{"formula": "Al₃Ni gate on amorphous HfO₂", "xc": "r2SCAN meta-GGA", "remark": "a learned potential made the glass; this method failed a lab check: effective work function on HfO₂", "effective metal work function [eV]": 3.51}
{"formula": "Zn₂GeS₄", "sg": "I4̄2m", "xc": "HSE06 hybrid DFT", "theoretical band gap [eV]": 3.62}
{"formula": "TiAlN₂(001) [rock salt (100)] covered by Li(100)", "xc": "r²SCAN+rVV10", "separation work [J/m²]": 1.58, "shortest nearest-neighbour distance across the interface [Å]": 2.01, "ΔΦ (Li relative to TiAlN₂) [eV]": 1.36}
{"formula": "Fd-3m Si(110) on R-3m B6As(10-11)", "xc": "r²SCAN+rVV10 with HSE06 band edges", "hole barrier from Si into B₆As [eV]": 1.28, "electron barrier from B₆As into Si [eV]": -0.997}
{"formula": "Pm-3m Ni3Si(100) on Pbcn MgNb2O6(110), fit 4", "xc": "r²SCAN+rVV10 with HSE06 band edges", "remark": "this method failed a lab check: a barrier's change between two metals on one substrate", "Schottky barrier Φn [eV]": 1.68, "Schottky barrier Φp [eV]": 3.50}
{"formula": "double perovskite NbYSr₂O₆", "xc": "an optimally tuned hybrid (PBE-based)", "tuned percentage of short-range HF exchange [%]": 24.7, "spread Ω of the Wannier function used in the optimal tuning [Å²]": 1.28}
{"formula": "PbZrO₃/SrSnO₃ heterojunction on PbSn₀.₇₅Ti₀.₂₅O₃(001)", "xc": "a dielectric-dependent hybrid with spin–orbit coupling", "remark": "this method failed a lab check: barrier for electrons", "electron barrier from PbZrO₃ into SrSnO₃ [eV]": -0.497}
{"formula": "BaAl₂O₄(0001) covered by Ti₆O(0001)", "xc": "r²SCAN+rVV10", "remark": "this method failed a lab check: work of separation", "separation work [J/m²]": 2.39}
{"formula": "AlAs(110)/K₂PtCl₆(110)", "xc": "r²SCAN+rVV10 with HSE06 band edges", "hole barrier from AlAs into K₂PtCl₆ [eV]": 1.62, "electron barrier from K₂PtCl₆ into AlAs [eV]": 0.672}
{"formula": "SrTiO₃(110)/TlSbTe₂(011̄2)", "xc": "r²SCAN+rVV10 with HSE06 band edges", "hole barrier from SrTiO₃ into TlSbTe₂ [eV]": -3.02, "electron barrier from TlSbTe₂ into SrTiO₃ [eV]": 0.206}
{"formula": "Ca₂V₂O₇(100)/BaS₃(001)", "xc": "r²SCAN+rVV10 with HSE06 band edges", "hole barrier from Ca₂V₂O₇ into BaS₃ [eV]": -3.54, "electron barrier from BaS₃ into Ca₂V₂O₇ [eV]": -1.48}
{"formula": "IrGe(001) covered by In(101), fit 2", "xc": "r²SCAN+rVV10", "separation work [J/m²]": 1.91, "shortest nearest-neighbour distance across the interface [Å]": 2.65, "ΔΦ (In relative to IrGe) [eV]": -0.834}